DFT results

DFT-r2SCAN predicts that Ba3LaZn4 (space group P4/mmm) has a mean Bader basin volume (Ba) of 30.9 Å³, a mean Bader basin volume (La) of 26.8 Å³ and a mean Bader basin volume (Zn) of 33.6 Å³.
r2SCAN+rVV10 gives Li2ReCl6 (space group R-3) a mean Bader basin volume (Li) of 3.5 Å³, a mean Bader basin volume (Re) of 13.3 Å³ and a mean Bader basin volume (Cl) of 28.4 Å³.
DFT-r2SCAN gives Cr2MnFe (space group F-43m) a mean Bader basin volume (Cr) of 12.2 Å³, a mean Bader basin volume (Mn) of 12.2 Å³ and a mean Bader basin volume (Fe) of 13.8 Å³.
r2SCAN+rVV10 predicts that C8H8Cl2N4Zn (space group Ccce) has a mean Bader basin volume (Zn) of 9.5 Å³, a mean Bader basin volume (C) of 10.2 Å³, a mean Bader basin volume (N) of 13.0 Å³, a mean Bader basin volume (H) of 5.7 Å³ and a mean Bader basin volume (Cl) of 33.5 Å³.
DFT-r2SCAN gives Hf2ON2 (space group Cc) a mean Bader basin volume (Hf) of 10.7 Å³, a mean Bader basin volume (O) of 13.0 Å³ and a mean Bader basin volume (N) of 14.2 Å³.
DFT-r2SCAN gives PdGa6Ge2 (space group P-62m) a mean Bader basin volume (Pd) of 19.4 Å³, a mean Bader basin volume (Ga) of 16.4 Å³ and a mean Bader basin volume (Ge) of 20.7 Å³.
DFT-r2SCAN gives Rh4PdZn5 (space group P4/mmm) a mean Bader basin volume (Rh) of 16.2 Å³, a mean Bader basin volume (Pd) of 16.5 Å³ and a mean Bader basin volume (Zn) of 10.6 Å³.
DFT-r2SCAN gives NaZn13 (space group Fm-3c) a mean Bader basin volume (Na) of 10.3 Å³ and a mean Bader basin volume (Zn) of 16.1 Å³.
DFT-r2SCAN gives Mg3Al8 (space group C2/m) a mean Bader basin volume (Mg) of 6.1 Å³ and a mean Bader basin volume (Al) of 21.8 Å³.
r2SCAN+rVV10 gives MgAl2Te3Se (space group P1) a mean Bader basin volume (Mg) of 7.5 Å³, a mean Bader basin volume (Al) of 7.9 Å³, a mean Bader basin volume (Te) of 49.4 Å³ and a mean Bader basin volume (Se) of 41.6 Å³.
DFT-r2SCAN predicts that Na3Pd3IrO8 (space group C2/m) has a mean Bader basin volume (Na) of 8.3 Å³, a mean Bader basin volume (Pd) of 16.1 Å³, a mean Bader basin volume (Ir) of 11.5 Å³ and a mean Bader basin volume (O) of 13.2 Å³.
DFT-r2SCAN gives YScIr2Ga4 (space group Amm2) a mean Bader basin volume (Y) of 14.5 Å³, a mean Bader basin volume (Sc) of 11.6 Å³, a mean Bader basin volume (Ir) of 24.4 Å³ and a mean Bader basin volume (Ga) of 16.2 Å³.
DFT-r2SCAN predicts that LiPbGaF6 (space group P312) has a mean Bader basin volume (Li) of 2.9 Å³, a mean Bader basin volume (Pb) of 22.1 Å³, a mean Bader basin volume (Ga) of 6.5 Å³ and a mean Bader basin volume (F) of 14.9 Å³.
DFT-r2SCAN gives Ti2CuBi3 (space group P-4m2) a mean Bader basin volume (Ti) of 12.4 Å³, a mean Bader basin volume (Cu) of 16.6 Å³ and a mean Bader basin volume (Bi) of 29.5 Å³.
DFT-r2SCAN gives YB12 (yttrium dodecaboride) (space group Fm-3m) a mean Bader basin volume (Y) of 12.3 Å³ and a mean Bader basin volume (B) of 7.7 Å³.
r2SCAN+rVV10 predicts that Ba5RhBr5 (space group C2/m) has a mean Bader basin volume (Ba) of 30.7 Å³, a mean Bader basin volume (Rh) of 48.2 Å³ and a mean Bader basin volume (Br) of 44.2 Å³.